- C2WZr (#194): r²SCAN formation energy -0.56 eV atom⁻¹
- Cu4Pd2Pt (#166): r²SCAN formation energy -0.07 eV atom⁻¹